Simulation summary

Compound  Space group  Functional  Result
LiTaNCl  No. 187  DFT-PBEsol  volume per atom 13 Å3/atom
PbCuOF  No. 129  DFT-PBE  heat of formation -1.0 eV/atom
W-Ti compound WTi  No. 11  DFT-PBEsol  electronic density of states near the Fermi level (within about 0.2 eV) 1.189 states/eV per atom; average band velocity magnitude at EF 3.356 10⁵ m/s; Drude plasma energy ħω_p averaged over directions 5.450 eV; orientationally averaged ρλ figure of merit 7.206 10⁻¹⁶ Ω m²
Co2Ni2Si7Ge  No. 42  DFT (r2SCAN)  electronic density of states near the Fermi level (within about 0.4 eV) 0.184 states/eV per atom